Calculated properties

At the DD-PBE0 on HSE06 geometries level, interstitial nitrogen (Nᵢ) in gallium nitride (GaN) (charge 0, spin 1/2, about Cs symmetry, nucleus: Ga with 4 N at 1.90 to 1.93 Å, 1.9 Å from the atom with the most spin) shows a CQ(⁶⁹Ga) of 13.6 MHz and a spin-up minus spin-down electron count in the atom's Voronoi cell of 0.005 electrons.